First-principles data

PET-MAD-S 1.6 (machine-learned potential) predicts that the (11-20) face of trigonal lithium gallium sulfide [#156] (thickness t = 7.6 Å) has a specific surface energy of 0.3 J m-2.
optB86b-vdW predicts that the (010) surface of InSb [Pmmn] (15.2 Å film) (remark: doubtful: it includes the strain energy of another functional's geometry) has a specific surface energy of 0.5 J m-2.
MACE-MPA-0 (machine-learned potential) predicts that the (11-20) face of trigonal TaSi3C2Ge2 [#156] (thickness t = 8.4 Å) has a specific surface energy of 0.9 J m-2.
MACE-MPA-0 (machine-learned potential) gives the (110) surface of InN [F-43m] (8.8 Å film) a specific surface energy of 1.3 J m-2.